DFT results

1. Mg₃ZnS₄ (Cm): DFT-PBEsol V/N 21.7 A^3/atom